| formula | symmetry | system | functional | result |
|---|---|---|---|---|
| BiMoN3 | Ama2, No. 40 | under uniaxial strain of +1% in the [100] direction | SevenNet-l3i5 (machine-learned potential) | elastic strain energy 0.691 meV/atom; applied uniaxial stress (σ > 0 for tension) 1.377 GPa |
| AgCd2AlSe4 | Cm, No. 8 | - | mBJ | electron effective mass 0.21 m0 |
| PdNiSi | P4/nmm, No. 129 | - | SevenNet-l3i5 (machine-learned potential) | G_VRH 44.86 GPa; isotropic Young's modulus in the Voigt–Reuss–Hill (VRH) scheme 125.3 GPa; C11 240.1 GPa; C12 179.2 GPa; C13 169.0 GPa; C33 313.8 GPa |
| HfNb2P | Cmcm, No. 63 | (001) biaxial strain, ε = +4.5% | HLE17 | density of states N(E) averaged over approximately EF ± 0.2 eV 0.493 states/eV per atom |
| Sc4PbAsTe2 | P2/m, No. 10 | - | HSE | density of states N(E) averaged over approximately EF ± 0.2 eV 0.311 states/eV per atom; G_VRH 43.80 GPa; isotropic Young's modulus in the Voigt–Reuss–Hill (VRH) scheme 109.0 GPa; VRH Poisson's ratio 0.244; polycrystalline longitudinal sound velocity 4.603 km/s; shear sound speed (polycrystalline) 2.677 km/s |
| CoAu2Ni3Si6 | P4mm, No. 99 | - | vdW-DF2 | E_f 0.1 eV per atom |
| Sn4Ge7C5 | Pm | - | SOGGA | density of states N(E) averaged over approximately EF ± 0.4 eV 0.273 states/eV per atom |
| Ba2SrBr6 | P-62m | - | vdW-DF3-opt2 | calculated direct band gap 3.497 eV |
| CaYZn2Ga4 | Amm2, No. 38 | lattice parameters set to CaYAu2Ga4 values | MS0 | calculated Eg 0.0 eV |
| MgCdH4F8 | F222, No. 22 | - | HSE | electron effective mass 0.58 m0 |
| PbGeAs2 | I-42d | at 3 GPa | r2SCAN+rVV10 | calculated Eg 0.0 eV |
| Cd2Mg5S7 | R3m, No. 160 | - | GGA-PBEsol | E_f -1.2 eV per atom |
| SnPbC2 | P3m1, No. 156 | - | rev-vdW-DF2 | average volume per atom 18 Å^3/atom |
| CsHgSbCl6 | P312, No. 149 | - | GGA-PBEsol | average volume per atom 35 Å^3/atom |
| Ac2HfN2Se2 | I4/mmm | - | HSE | absorption edge at α = 10 μm⁻¹ 3.467 eV; reflectivity at 589 nm 23.71 %; refractive index at 589 nm 2.898; optical constant k at λ = 589 nm 0.013; refractive index at 193 nm 2.800; optical constant k at λ = 193 nm 1.806 |
| UWN4 | P4/mmm, No. 123 | (001) biaxial strain, ε = +1% | GGA-PBEsol | softest optical mode frequency at q = 0 (negative if unstable) -512.8 cm^-1 |
| Hf4BC3 | Pm-3m, No. 221 | +2.4% strain along [111], no Poisson relaxation | PET-MAD-S 1.6 (machine-learned potential) | elastic strain energy 8.571 meV/atom; applied uniaxial stress (σ > 0 for tension) 8.955 GPa |
| NbMo2O8 | P-3m1, No. 164 | - | r2SCAN+rVV10 | density of states N(E) averaged over approximately EF ± 0.4 eV 0.281 states/eV per atom |
| Zr2SSe3 | - | ultrathin sheet | HSE06@PBE | calculated direct band gap 1.583 eV |
| NbRu2Al3 | P4/mmm, No. 123 | - | LDA | E_f -0.5 eV per atom |
| Sr2CN2Cl2 | P-3m1, No. 164 | - | HSE | calculated direct band gap 4.760 eV; reciprocal of the direction-averaged inverse hole effective mass 3.457 m0 |
| FeCo3Ni4 | Immm, No. 71 | - | PET-OMat-S (machine-learned potential) | G_VRH 88.61 GPa; isotropic Young's modulus in the Voigt–Reuss–Hill (VRH) scheme 228.4 GPa; VRH Poisson's ratio 0.289; polycrystalline longitudinal sound velocity 5.789 km/s; shear sound speed (polycrystalline) 3.156 km/s; Debye temperature from elastic constants 472.6 K |
| Hf2PtNiSi4 | Pm, No. 6 | (001) biaxial strain, ε = -0.75% | r²SCAN | longest Hf–X distance (X = first-shell neighbor) 3.638 Å; out-of-plane strain ε⊥ for the (001) orientation 0.947 % |
| Zr2GeAsTe2 | P-4m2, No. 115 | - | M06-SX | calculated Eg 0.0 eV |
| RbPbBi | P63mc | - | HSE | E_f -0.3 eV per atom |
| Hf4FeGa | P4/mcc, No. 124 | - | r²SCAN | E_f -0.2 eV per atom |
| Sr2ZrPbO6 | Pmna | - | GGA-PBEsol | maximum zone-centre phonon frequency ω_max of the modelled cell 750.5 cm^-1; relative energy vs. C2/m ordering 3.148 meV/atom |
| CdTiVO4 | Cm, No. 8 | - | EV93 | density of states N(E) averaged over approximately EF ± 0.2 eV 0.359 states/eV per atom; spin polarization near EF 47.78 %; largest local spin magnetic moment μ_spin 2.226 μ_B |
| Mg6GeO8 | Fm-3m, No. 225 | (001) biaxial strain, ε = -0.8% | rigid-ion Morse (force field) | average volume per atom 10 Å^3/atom |
| La2Co3RuGe4 | P-4m2, No. 115 | - | PET-OMat-S (machine-learned potential) | E_f -0.6 eV per atom |
| Ni3AgInBi | P-6m2, No. 187 | - | LDA | calculated Eg 0.0 eV |
| W3ZrS6Te2 | Imm2 | - | HSE06+D3(BJ) | density of states N(E) averaged over approximately EF ± 0.4 eV 0.232 states/eV per atom |